First-principles data

CuSbS₃ in R-3, rhombohedral was studied in HSE06, where its calculated least direct gap equals 0.93 eV and its calculated band gap with spin-orbit coupling equals 0.86 eV. A neutral Se vacancy in LaBiSe3 in Pnma (Se-rich) was studied in r2SCAN+rVV10, where its formation energy equals 2.3 eV. Within HSE06, wurtzite-stannite Cu₂ZnSiSe₄ is found to have a calculated least direct gap of 1.68 eV. Measurements on it find a smallest direct gap of 2.35 eV (wurtz-stannite, 300 K). the CdZn₃Se₄(1 0 2) surface in I-42m, tetragonal was studied in r2SCAN+rVV10, where its ionization potential equals 6.0 eV. Within r2SCAN, Sr₉Ca₁₇BeO₂₇ in R3m, rhombohedral is found to have a formation energy of -3.1 eV/atom. Within r2SCAN+U+rVV10, the MnSn₂O₆(1 1 0) surface in P4₂/mnm, tetragonal is found to have a semilocal electron affinity of 6.47 eV and a semilocal ionisation energy of 7.85 eV. La₃Pt₅ in P-62m, hexagonal was studied in r2SCAN, where its magnetic moment equals 0.0 μB/atom. K₈Pb₃CdCl₁₆ in C2/m, monoclinic was studied in r2SCAN+rVV10, where its volume equals 30 Å³/atom.